PBEsol run on Ca₄Se₃(10-11) slab (R-3m, No. 166), 3.5 Å film (remark: doubtful) finished: density of states within about 0.2 eV of the Fermi level = 0.589 states/eV per atom
PBEsol run on ScZrN2 (P4/mmm), (110) surface, 11.3 Å film finished: density of states within about 0.2 eV of the Fermi level = 0.283 states/eV per atom
PBEsol+U run on NdCo2B2 (I4/mmm) finished: density of states within about 0.2 eV of the Fermi level = 0.401 states/eV per atom, spin polarisation near the Fermi level = 3.28 %, largest spin moment on one atom = 2.873 μB
r2SCAN+D3(BJ) run on VPdAu(110) slab (I4mm, No. 107), 13.6 Å film finished: density of states within about 0.2 eV of the Fermi level = 0.737 states/eV per atom, spin polarisation near the Fermi level = 52.79 %, largest spin moment on one atom = 2.441 μB
r2SCAN run on LaAg₅Zn₇(100) slab (C2, No. 5), 4.6 Å film finished: density of states within about 0.2 eV of the Fermi level = 0.522 states/eV per atom
BEEF-vdW run on Ti₄RhPd(101) slab (P4/mmm, No. 123), 11.6 Å film finished: density of states within about 0.2 eV of the Fermi level = 0.909 states/eV per atom
HSE03 run on TaNbWSi6 (Fmm2), (100) surface, 6.9 Å film finished: density of states within about 0.2 eV of the Fermi level = 0.465 states/eV per atom
r2SCAN+SOC run on VPt₄Pd₂ (C2/m, No. 12) finished: density of states within about 0.2 eV of the Fermi level = 0.910 states/eV per atom
HSE06 run on Ta8Nb (I4/mmm), (110) surface, 20.9 Å film finished: density of states within about 0.2 eV of the Fermi level = 1.062 states/eV per atom
r2SCAN run on Sc₄Au₂CuGa(11-20) slab (R-3m, No. 166), 7.0 Å film finished: density of states within about 0.2 eV of the Fermi level = 0.684 states/eV per atom
PBEsol run on Zr₂Ti₂C₃(001) slab (C2/m, No. 12), 10.5 Å film finished: density of states within about 0.2 eV of the Fermi level = 0.683 states/eV per atom
HSE06 run on In3Se2S2 (C2/m), (110) surface, 11.1 Å film finished: density of states within about 0.2 eV of the Fermi level = 0.227 states/eV per atom
PBEsol run on PdNi, (001)-oriented film, about 9 Å thick ({311} on the underlying cubic axes), with Co for the outermost Pd finished: density of states within about 0.2 eV of the Fermi level = 1.544 states/eV per atom, spin polarisation near the Fermi level = -78.01 %, largest spin moment on one atom = 1.929 μB
HSE06 run on TaSn₂ (I4/mcm, No. 140) finished: density of states within about 0.2 eV of the Fermi level = 0.474 states/eV per atom
PBEsol+SOC run on Pu₂Ni₂In(100) slab (P4/mbm, No. 127), 3.5 Å film (remark: not the ground state) finished: density of states within about 0.2 eV of the Fermi level = 3.221 states/eV per atom, largest spin moment on one atom = 4.950 μB, largest orbital moment on one atom, in size = 2.929 μB
r2SCAN run on CoPdNi₅ (R3m, No. 160) finished: density of states within about 0.2 eV of the Fermi level = 1.186 states/eV per atom, spin polarisation near the Fermi level = -75.06 %, largest spin moment on one atom = 1.997 μB